{"compound": "aluminum (111) (clean starting surface, added chlorine coverage 3.6 nm⁻²)", "system": "recoil ejection of AlCl from the surface, kick along the outward normal to the group fragment of 1 Al and 1 Cl as a whole with ligands that it shared with its neighbours, which has 8 Al-Al and 1 Cl-Al bonds to the surface and whose Al lies 3.55 Å below the highest atom, 0.83 nm² cell at 0 K, one trajectory after a recoil of 4.001 eV", "method": "r²SCAN molecular dynamics", "magnetic moment within the fragment of 1 Al and 1 Cl's atomic spheres (at 159.52 fs) [μB]": 0.00, "magnetic moment within the fragment of 1 Al and 1 Cl's atomic spheres (at 198.48 fs) [μB]": 0.00, "magnetic moment within the fragment of 1 Al and 1 Cl's atomic spheres (at 245.23 fs) [μB]": 0.00, "magnetic moment within the fragment of 1 Al and 1 Cl's atomic spheres (at 288.08 fs) [μB]": 0.00}